First-principles data

According to ωB97M-V/SMD//B3LYP-D4, the cleavage of the In–Sb bond by H3PO4 in water for the In(OH)2(H2O)-SbH2 cluster model of InSb (3 further explicit waters, etchant at 1 mol/L, a path on which the metal first binds the new group) (remark: this method missed its lab check; includes the metal's uptake of water; the metal may hold too few waters) has a ΔE_elec of the product complex vs. separated reactants of -78.8 kJ mol⁻¹. According to ωB97M-V/SMD//B3LYP-D4, the aqueous cleavage of the Sn-O bond of Sn(OH)3-OSi(OH)3 (a cluster model of a silicate of Sn) by water (3 further explicit waters, in pure water, hydrolysis) (remark: this method missed its lab check; includes the metal's uptake of water; the metal may hold too few waters; forms with a further bridge, which can be much lower, were left out) has a ΔE_elec of the product complex vs. separated reactants of -91.8 kJ mol⁻¹. According to ωB97M-V/SMD//B3LYP-D4, Si-Si bond cleavage in Si(SiH3)F2-SiH3 (a cluster model of silicon) by HF2⁻ in aqueous solution (2 further explicit waters, etchant at 1 mol/L, associative path) (remark: this method missed its lab check) has a ΔE_elec of the product complex vs. separated reactants of -197.8 kJ mol⁻¹. According to ωB97M-V/SMD//B3LYP-D4, the 2HF-mediated cleavage of the Si–N bond in the SiO_xN_y cluster Si(OSiH3)(NH2)2–NHSiH3 in aqueous solution (3 further explicit waters, etchant at 1 mol/L, its parts already together, associative path) (remark: this method missed its lab check) has a ΔE_elec of the product complex vs. separated reactants of -230.9 kJ mol⁻¹.